According to PBEsol on r2SCAN geometries, an P atom occupying an Nb site in amorphous Ni60Nb40 (averaged over the different sites) (remark: not checked against measurements; a learned potential made the glass; only 2 sites gave a value; sites were chosen for an easy hop of the host's atom) has a migration barrier into a neighboring Nb vacancy of 0.27 eV.